{"compound": "reconstructed adsorbate-free β-Si₃N₄(0001)", "system": "one impact of a neutral 25 eV Ar atom, incidence along the surface normal, lateral distance 1.78 Å to the N atom 0.8 Å below the top and 0.46 Å to the Si atom 1.9 Å below the top, slab temperature 0 K, at peak projectile force", "method": "RPBE on r2SCAN geometries", "remark": "not checked against measurements; one trajectory, not a mean", "potential energy relative to the slab at rest and the projectile at infinity [eV]": 15.00}
{"compound": "substrate-free single-layer h-BN", "system": "one impact of a neutral 35 eV Ar atom, incident along the normal, on a line that passes 0.71 Å from B at the top and 0.73 Å from N at the top, slab at 0 K, at the moment of the greatest force on the projectile", "method": "PBEsol on r2SCAN geometries", "remark": "not checked against measurements; one trajectory, not a mean", "potential energy relative to the slab at rest and the projectile at infinity [eV]": 15.11}
{"compound": "Br-passivated 2×1 Si(100) surface with each dimer atom capped by a single Br", "system": "one impact of a neutral 25 eV Xe atom, normal incidence, aimed 0.1 Å from the highest Si atom, on a line passing 0.77 Å from an Br 2.1 Å above the top and 0.10 Å from an Si at the top, slab at 0 K, at the moment of greatest force on the projectile", "method": "RPBE on r2SCAN geometries", "remark": "not checked against measurements; one trajectory, not a mean", "potential energy relative to the slab at rest and the projectile at infinity [eV]": 10.04}
{"compound": "pristine monoclinic HfO₂(1̄11)", "system": "one impact of a neutral 50 eV Xe atom, θ = 0°, aim point 0.1 Å from the topmost Hf atom, impact parameters 1.69 Å to O at the top and 0.10 Å to Hf at 0.9 Å below the top, T = 0 K, at peak force on the projectile", "method": "r²SCAN", "remark": "not checked against measurements; one trajectory, not a mean", "potential energy relative to the slab at rest and the projectile at infinity [eV]": 31.43}
{"compound": "free sheet of graphene", "system": "one impact of a neutral 25 eV Ar atom, θ = 0°, trajectory passing 0.76 Å from one outermost C and 0.86 Å from a second outermost C, substrate at 0 K, snapshot at the projectile's peak force", "method": "r²SCAN", "remark": "not checked against measurements; one trajectory, not a mean", "potential energy relative to the slab at rest and the projectile at infinity [eV]": 13.53}
{"compound": "restructured form of amorphous Al₂O₃ with F", "system": "one impact of a neutral 25 eV H atom, normal incidence, aimed 0.1 Å from the highest Al atom, on a line passing 0.84 Å from an F 1.3 Å above the top and 0.10 Å from an Al at the top, slab at 0 K, at the moment of greatest force on the projectile", "method": "r²SCAN", "remark": "not checked against measurements; one trajectory, not a mean; a learned potential made the glass", "potential energy relative to the slab at rest and the projectile at infinity [eV]": 21.27}
{"compound": "restructured form of amorphous SiO₂ with F", "system": "one impact of a neutral 35 eV Ar atom, normal incidence, aimed 0.1 Å from the highest Si atom, on a line passing 0.89 Å from an F 0.8 Å above the top and 0.10 Å from an Si 0.4 Å below the top, slab at 0 K, at the moment of greatest force on the projectile", "method": "r2SCAN+rVV10 on r2SCAN geometries", "remark": "not checked against measurements; one trajectory, not a mean; a learned potential made the glass", "potential energy relative to the slab at rest and the projectile at infinity [eV]": 9.01}
{"compound": "F-covered W(110) (14.2 F nm⁻², added to the bare surface)", "system": "one impact of a neutral 15 eV Ar atom, normal incidence, aimed 0.1 Å from the highest atom (F), path passing 0.08 Å from F 1.6 Å above the top and 1.37 Å from W at the top, slab at 0 K, at peak force on the projectile", "method": "RPBE on r2SCAN geometries", "remark": "not checked against measurements; one trajectory, not a mean", "potential energy relative to the slab at rest and the projectile at infinity [eV]": 6.88}
{"compound": "TiN(111), with a full layer of O in the places of the next N", "system": "one impact of a neutral 25 eV Ar atom, perpendicular incidence, path 0.46 Å from O lying 0.9 Å above the top and 1.34 Å from Ti lying at the top itself, slab temperature 0 K, at the time of largest force on the projectile", "method": "r²SCAN", "remark": "not checked against measurements; one trajectory, not a mean", "potential energy relative to the slab at rest and the projectile at infinity [eV]": 9.84}
{"compound": "Ge(100)-(2×1), with one Cl on each dimer atom", "system": "one impact of a neutral 50 eV Ar atom, incident along the normal, aimed at a point 0.1 Å from the middle of the widest gap between the top atoms, on a line that passes 0.09 Å from Ge 2.6 Å below the top and 1.91 Å from Ge 4.0 Å below the top, slab at 0 K, at the moment of the greatest force on the projectile", "method": "r²SCAN", "remark": "not checked against measurements; one trajectory, not a mean", "potential energy relative to the slab at rest and the projectile at infinity [eV]": 34.37}
{"compound": "clean Si₀.₅Ge₀.₅(100)-p(2×2) surface with buckled dimers", "system": "one impact of a neutral 15 eV Ar atom, incident along the normal, aimed at a point 0.1 Å from the highest Si atom, on a line that passes 0.10 Å from Si 0.9 Å below the top and 1.97 Å from Ge 3.1 Å below the top, slab at 0 K, at the moment of the greatest force on the projectile", "method": "r²SCAN", "remark": "not checked against measurements; one trajectory, not a mean", "potential energy relative to the slab at rest and the projectile at infinity [eV]": 8.00}
{"compound": "clean Cu(110)", "system": "one impact of a neutral 25 eV Ar atom, normal incidence, impact line 1.25 Å from a top Cu atom and 1.01 Å from another Cu atom 1.1 Å below the top, slab at 0 K, at peak force on the projectile", "method": "r²SCAN", "remark": "not checked against measurements; one trajectory, not a mean", "potential energy relative to the slab at rest and the projectile at infinity [eV]": 12.70}
{"compound": "clean Mo(110)", "system": "one impact of a neutral 35 eV Ar atom, normal impact on a slab at 0 K, aimed 0.1 Å away from the topmost Mo, with a top Mo atom 0.10 Å off the incident axis and another Mo, 2.1 Å deep, 1.47 Å off it, taken when the force acting on the projectile is strongest", "method": "RPBE on r2SCAN geometries", "remark": "not checked against measurements; one trajectory, not a mean", "potential energy relative to the slab at rest and the projectile at infinity [eV]": 26.43}
{"compound": "single-layer MoS₂ nanosheet", "system": "one impact of a neutral 5 eV F atom, incident along the normal, aimed at a point 0.1 Å from the highest Mo atom, on a line that passes 1.77 Å from S at the top and 1.80 Å from S at the top, slab at 0 K, at the moment of the greatest force on the projectile", "method": "r2SCAN+rVV10 on r2SCAN geometries", "remark": "not checked against measurements; one trajectory, not a mean", "potential energy relative to the slab at rest and the projectile at infinity [eV]": 2.88}